formula	case	functional	remark	activation energy from the adsorbed reactant [eV]	reverse barrier height, Eb,rev, from products at infinite separation on the surface [eV]
dissociation of adsorbed BH3 into BH2* and H* on Rh(111) bearing 1.3 hexafluoroacetylacetonate per nm²	1.57 nm² cell, hfac: hexafluoroacetylacetonate	r²SCAN+rVV10//rev-vdW-DF2	the same calculation in rev-vdW-DF2 missed its lab check on clean surfaces' barriers; the slab's lower magnetic state isn't used	0.15	0.20